amorphous Si3N4 with 4.3 NH2 and 4.3 NH per nm², (cyclopentadienyl)tris(dimethylamido)hafnium adsorbed on a full inhibitor layer of pivalic acid (bound by tBuCOOH + NH2* → C5H9O2* + NH3; 3.4 per nm²), less one molecule per cell,, 1.16 nm² cell | transition-state theory on optB88-vdW//r²SCAN+rVV10 (remark: not checked against measurements; one patch of a glass that a learned potential made; the slab has a lower form; with estimated vibrations) | Arrhenius activation energy of molecular desorption (250 °C): 1.03 eV | log10 of the rate constant of molecular desorption in s⁻¹ (150 °C): 6.8 | log10 of the rate constant of molecular desorption in s⁻¹ (250 °C): 9.1 | log10 of the rate constant of molecular desorption in s⁻¹ (350 °C): 10.7
CHC(CF₃)O(ads) on Cu(111) | rev-vdW-DF2 (remark: this method missed its lab check) | formation energy (against CH4(g), H2O(g), HF(g) and H2(g)): 5.60 eV
CuAu-ordered AlAs₂Ga, W in an interstitial position, chemically ordered alloy | HSE06 | distance from the W atom to its nearest neighbour, Ga (charge +3): 2.69 Å | distance from the W atom to its nearest neighbour, Ga (charge +2): 2.62 Å | distance from the W atom to its nearest neighbour, Ga (charge +1): 2.57 Å | distance from the W atom to its nearest neighbour, Ga (charge 0): 2.53 Å
O-vacancy defect near the interface of an amorphous SiO₂ film on amorphous InGaZnO₄, d = 1.2 Å from interface 2 into a-InGaZnO₄, local coordination 3 × In | r2SCAN (remark: one site in one model; one charge is only metastable; the glass itself may hold the carrier; an unsure charge correction; the same calculation in HSE06 missed its lab check) | transition level above valence band of amorphous InGaZnO4 (0/-1): 2.47 eV
bare Ru(0001), reaction Hf(OtBu)4 → Hf(OtBu)3* + OtBu* (Hf(OtBu)4 = tetrakis(tert-butoxo)hafnium) at a full inhibitor layer of 3-hexyne (bound by hexyne → C6H9* + ½ H2; 3.2 per nm²), less one molecule per cell,, 1.57 nm² cell, gas at 10 Pa | transition-state theory on rev-vdW-DF2//r²SCAN+rVV10 (remark: not checked against measurements; from a constrained structure, not a true saddle; the inhibitors move aside, over an unknown barrier; with estimated vibrations) | log10 of the rate constant of the reaction from the adsorbed state in s⁻¹ (250 °C): -20.1
isolated neutral Al–Pt atom pair, lowest-energy state found, zero impact parameter, as a function of c.m. collision energy | scalar-relativistic LDA (remark: not checked against measurements; lacks spin-orbit coupling, which matters here) | distance of closest approach (at 1 eV): 1.617 Å | distance of closest approach (at 3 eV): 1.565 Å | distance of closest approach (at 10 eV): 1.443 Å | distance of closest approach (at 30 eV): 1.265 Å | distance of closest approach (at 100 eV): 1.026 Å
c-silicon, complex of a Si vacancy and S on a lattice site, charge +1, spin 1/2, about Cs symmetry, nucleus: Si with 4 Si at 2.34 to 2.38 Å, 5.91 Å from the atom with the most spin, mean of 2 alike | HSE06 | net spin on the atom (in its Voronoi cell): 0.025 electrons | net s spin on the atom (in its PAW sphere): 0.002 electrons | net p spin on the atom (in its PAW sphere): 0.010 electrons
GaAs:S (F-43m, N_S = 6.9×10²⁰ cm⁻³, 3.12% of As sites), periodic neutral impurities, r2SCAN lattice of the undoped host, spin-orbit coupling neglected | LAK on r²SCAN geometries (remark: not checked against measurements) | energy of the conduction valley at L relative to the band edge (undoped host): 0.269 eV | change on doping in the energy of the conduction valley at L relative to the band edge: 0.144 eV
cleavage of adsorbed SiCl₃I into adsorbed SiCl₂I and one Cl adatom on the Si-terminated (021) face of TiSi₂ in the C49 structure (lattice constants ordered a < c < b) | rev-vdW-DF2 (remark: not checked against measurements; the surface itself rearranges; a bond is so stretched that an adsorbate may be little more than its pieces) | reaction energy (each species adsorbed separately): -1.36 eV
a-SiO₂ (4.1 OH/nm²), HfCl4 adsorbed on a full inhibitor layer of HCOOH (bound by HCOOH + OH* → CHO2* + H2O; 4.1 per nm²), supercell area 1.45 nm², p_gas = 10 Pa | transition-state theory on ωB97M-V//r²SCAN+rVV10 (remark: not checked against measurements; one patch of a glass that a learned potential made; the slab has a lower form; with estimated vibrations) | log10 of the equilibrium fractional coverage by the intact molecule, ignoring reactions (250 °C): -0.6
isolated neutral Y–Tc atom pair, lowest potential curve found, separated-atom asymptote set to zero | scalar-relativistic r²SCAN (remark: not checked against measurements) | interaction energy (0.3 Å apart): 10147.4 eV | interaction energy (0.35 Å apart): 6852.8 eV | interaction energy (0.4 Å apart): 4878.9 eV | interaction energy (0.45 Å apart): 3440.4 eV | interaction energy (0.5 Å apart): 2462.4 eV | interaction energy (0.6 Å apart): 1369.9 eV
interstitial Co in amorphous HfO₂, for q = +2, averaged over cells with only the lowest-energy site of each counted | r2SCAN (remark: this method missed its lab check; a learned potential made the glass) | distance from Co to its nearest atom: 1.93 Å
silicon carbide (#186), one Se atom replacing one Si atom at the (3,1)-type single Shockley SF on (0001), 4H, Zhdanov notation read toward the Si face, charge state 0, relative to the same defect on the bulk cubic site | PBEsol on rescaled r²SCAN geometries (VASP) (remark: not checked against measurements; a lower structure may be missing) | site energy (0.9 Å from the fault's middle towards the anion face, in cubic stacking): 0.213 eV | site energy (1.6 Å from the fault's middle towards the cation face, in hexagonal stacking): 0.196 eV | site energy (4.1 Å from the fault's middle towards the cation face, in hexagonal stacking): -0.068 eV
gaseous WHCl4, name: tetrachlorohydridotungsten | ωB97X-D3(BJ) | W-H distance: 1.673 Å | shortest W-Cl distance (center to ligand): 2.214 Å | longest W-Cl distance (center to ligand): 2.276 Å | smallest Cl-W-Cl angle: 92 degrees | largest Cl-W-Cl angle: 151 degrees | smallest Cl-W-H angle: 77 degrees
V_O with NH added, near the amorphous HfO₂/amorphous In₂O₃ interface, in the amorphous In₂O₃, 1.3 Å away from interface 1 | r2SCAN (remark: one site in one model; shallow levels aren't counted; the passivant doesn't stay bonded at the defect; includes a wider rearrangement of the stack) | stable charge with the Fermi level at the VBM of amorphous In2O3: 4 e | stable charge with the Fermi level at the CBM of amorphous In2O3: 0.00 e
gas-phase oxidative addition Ru(CH3)Cp(CO) + SiH2Cl2 → Ru(SiH2Cl)(CH3)CpCl(CO) | PBE0-D3(BJ)//ωB97X-D3(BJ) (remark: the same calculation in ωB97M-V missed its lab check on activation energies; part of the path wasn't followed, so the barrier may be higher) | activation enthalpy at 298 K (from separated reactants, singlet path): -54.4 kJ/mol